First-principles data

B3LYP-D4/C-PCM with no outer waters run on [PdCl4]²⁻ dissolved in water, square-planar geometry, singlet state finished: bond distance between Pd and Cl = 2.363 Å